First-principles data

Formula; Symmetry; System; Method; Remark; Result
zinc blende aluminum phosphide; F-43m; N_i; DFT-HSE06; "a lower state may be missing; a charge may not be stable; this method missed its lab check"; highest stable charge q 2 e
tellurantimony (antimony telluride); -; Ta_i; r²SCAN+rVV10 with HSE06 band edges; "a lower state may be missing; a charge may not be stable; this method missed its lab check"; "highest stable charge q 3 e; lowest stable charge state -1 e"
indium phosphide; -; Ge_P; DFT-HSE06; not checked against measurements; "highest stable charge q 0.00 e; lowest stable charge state -1 e"
2H-molybdenum ditelluride; -; Mg_i; DD-RSH-CAM; "a further charge may be stable; a lower state may be missing; this method missed its lab check"; "highest stable charge q 2 e; lowest stable charge state 0.00 e"
calcium fluoride; Fm-3m; Na_Ca; DD-RSH-CAM; "a lower state may be missing; a further charge may be stable; this method missed its lab check"; "highest stable charge q 1 e; lowest stable charge state -1 e"
cadmoselite (cadmium selenide); -; Cl_Se; DFT-HSE06; this method missed its lab check; "highest stable charge q 1 e; lowest stable charge state 0.00 e"
alpha-quartz silica; P3221; F_i; DD-RSH-CAM; "a lower state may be missing; the guest may have taken a host atom's site; this method missed its lab check"; highest stable charge q 1 e
Al7BN8; Cm; Be on B's site, an ordered alloy; DFT-HSE06; "a further charge may be stable; not checked against measurements"; "highest stable charge q 0.00 e; lowest stable charge state -1 e"
HfZrO4; P-1; Sb on Zr's site, an ordered alloy; r²SCAN with HSE06 band edges; this method missed its lab check; "highest stable charge q 1 e; lowest stable charge state -1 e"
indium antimonide; -; Si_Sb; DD-RSH-CAM; this method missed its lab check; "highest stable charge q 0.00 e; lowest stable charge state -1 e"
tetragonal lead titanate; P4mm; Nb_Ti; DFT-HSE06; "a further charge may be stable; this method missed its lab check"; "highest stable charge q 1 e; lowest stable charge state 0.00 e"
rhombohedral lanthanum aluminate; -; Pt_i; r²SCAN with HSE06 band edges; "a lower state may be missing; a further charge may be stable; the carriers may be the host's own; a charge may not be stable"; highest stable charge q 3 e
h-BN; P63/mmc; interstitial H; r²SCAN+rVV10 with HSE06 band edges; -; "highest stable charge q 1 e; lowest stable charge state -1 e"
zinc-blende GeSi; F-43m; Ca on Si's site; DFT-HSE06; -; "highest stable charge q 1 e; lowest stable charge state -2 e"
polar orthorhombic hafnium oxide; Pca21; P_Hf; DD-RSH-CAM; this method missed its lab check; "highest stable charge q 1 e; lowest stable charge state -1 e"
monoclinic gallium oxide; -; Fe_Ga, 4i site, CN = 6 (O), mean d = 2.00 Å; r²SCAN with HSE06 band edges; "a further charge may be stable; the carriers may be the host's own; a charge may not be stable; this method missed its lab check"; highest stable charge q 2 e